1. orthorhombic Ba2Si (dibarium silicide) (Pnma, No. 62), (001) face, Ba termination above Si: DFT (r2SCAN) specific surface energy 0.45 J m⁻²
2. cubic Fe2NiSi(100) surface (F-43m, No. 216), half a plane of FeSi termination above FeNi: DFT (r2SCAN) specific surface energy 2.61 J m⁻²
3. D0a TaNi3(001) surface, 2 Ni termination above Ni: DFT (r2SCAN) specific surface energy 2.43 J m⁻²
4. hexagonal HfSn2(11-21) surface (P6222, No. 180), HfSn2 termination above HfSn2 and HfSn2: DFT (r2SCAN) specific surface energy 1.11 J m⁻²
5. Co (Fm-3m), (110) surface, ending in half a plane of Co over Co: DFT (r2SCAN) specific surface energy 2.83 J m⁻² [measured: Co (Fm-3m): mean surface energy = 2.282 J/m² (high temperature, near melting point)]
6. NbSiP (P4/nmm), (101) surface, ending in P over Si: DFT (r2SCAN) specific surface energy 1.99 J m⁻²
7. tetragonal Zr2N(100) surface (P42/mnm, No. 136), Zr termination above N: DFT (r2SCAN) specific surface energy 2.55 J m⁻²
8. orthorhombic TbIrSi(101) surface (Pnma, No. 62), Tb2Si termination above Ir: DFT (r2SCAN) specific surface energy 1.27 J m⁻²
9. η2-CuAl (C2/m), (31-3) surface, ending in Al over CuAl: DFT (r2SCAN) specific surface energy 1.41 J m⁻²
10. Ca5Au3 (I4/mcm), (110) surface, ending in half a plane of Ca4Au2 over Au: DFT (r2SCAN) specific surface energy 0.78 J m⁻²
11. Cu3VTe2Se2 (Cmm2), (010) surface, ending in half a plane of Cu over Se: DFT (r2SCAN) specific surface energy 0.62 J m⁻²
12. rock-salt PbTe (Fm-3m), (100) surface, ending in PbTe over PbTe: r2SCAN+rVV10 specific surface energy 0.35 J m⁻²
13. Tm6Ni2Ga (Immm), (011) surface, ending in half a plane of Ga over Tm: DFT (r2SCAN) specific surface energy 1.29 J m⁻²
14. hexagonal Y10RhAl3(10-11) surface (P63/mmc, No. 194), half a plane of Y termination above Y and 2 Al: DFT (r2SCAN) specific surface energy 1.21 J m⁻²
15. tetragonal Ta2CrB2(201) surface (P4/mbm, No. 127), B termination above Ta: DFT (r2SCAN) specific surface energy 3.53 J m⁻²
16. orthorhombic calcium metatantalate(100) surface, 2 O termination above Ca: DFT (r2SCAN) specific surface energy 1.52 J m⁻²